transition-state theory on rev-vdW-DF2//r²SCAN+rVV10 (no better than guessing on published processes) run on bare W(110) vs. a-SiO2 (4.1 OH/nm²), initial uptake of (cyclopentadienyl)tris(dimethylamido)hafnium after the inhibitor benzotriazole (100 Pa; a full layer wherever it stays), precursor at 10 Pa (remark: this method missed its lab check on sticking probabilities; first steps on ideal surfaces, not a film's selectivity; one patch of a glass that a learned potential made; the slab has a lower form; this approach missed its lab check on selectivity; uptake on SiO2 is rough; uptake on W(110) is rough) finished: log10 of the uptake rate on W(110) over that on SiO2 (150 °C) = -7.6, log10 of the uptake rate on W(110) over that on SiO2 (250 °C) = -6.8, log10 of the uptake rate on W(110) over that on SiO2 (350 °C) = -6.4